Simulation summary

An O atom (bonded to 1 In, 1 Ga and 1 Zn; 3.09 Å from the defect) at interstitial H (charge -1; as a hydroxyl; nearest metals Ga at 2.5 Å, Zn at 2.7 Å, Ga at 2.8 Å, Zn at 2.9 Å and In at 2.9 Å) in amorphous In-Ga-Zn oxide (In:Ga:Zn = 1:3:6) was studied in r²SCAN (remark: such values missed their lab check; a learned potential made the glass; metals trap two of the electrons, and in HSE06 such forms are almost never as stable as charge +1; includes a lasting rearrangement of the glass), where its ¹⁷O quadrupole coupling C_Q (eQV_zz/h) equals 3.81 MHz and its electric field gradient asymmetry parameter equals 0.67.